Computed values

Crystal & System & Theory & Remark & Computed Γ-point band gap (96-atom sheet supercell) [eV] \\
\hline
one H2O molecule on free-standing monolayer h-BN with a triangular nine-atom hole (six B and three N) whose 9 rim atoms each carry one H & permeation TS & HSE06-D3(BJ) on r²SCAN+rVV10 geometries & the top lies outside the opening, and another way may avoid it & 4.98 \\